Calculations on the band of the bend of OH bonded to Si (mixed with the Si-O stretch of OH bonded to Si; the lower in wavenumber of 2 such; 2 modes per cell) at the reacting site after the step O-H* + (O)2Hf(C5H5)(NMe2)* → (O)3Hf(C5H5)* + HNMe2 (earlier: HfCp(NMe2)3 binds at O-H and loses NMe2 as HNMe2, then the grafted group loses NMe2 as HNMe2 to another O-H) on a-SiO2 terminated by OH at an areal density of 4.1 nm⁻² (cell area 1.5 nm²) with rev-vdW-DF2 (remark: not checked against measurements; one small patch, and a learned potential made the glass; the product may have lower forms) yield an IR intensity per cell with the field normal to the surface of 51 km/mol.